Calculated properties

formula & system & theory & remark & transition level above valence band of orthorhombic Hf0.5Zr0.5O2 (+1/0) [eV] & transition level below conduction band of orthorhombic Hf0.5Zr0.5O2 (+1/0) [eV] & transition level above valence band of amorphous Al2O3 (+1/0) [eV] & transition level below conduction band of amorphous Al2O3 (+1/0) [eV] \\
\hline
O vacancy in the interfacial region of orthorhombic Hf$_{0.5}$Zr$_{0.5}$O$_2$(100) on amorphous Al$_2$O$_3$ & distance to interface 1 = 0.7 Å, in a-Al$_2$O$_3$, nearest neighbors 2 × Al, 1 × Hf & hybrid DFT (HSE06) & one site in one model; the glass itself may hold the carrier; this method missed its lab check & 4.76 & 0.81 & 4.40 & 1.03 \\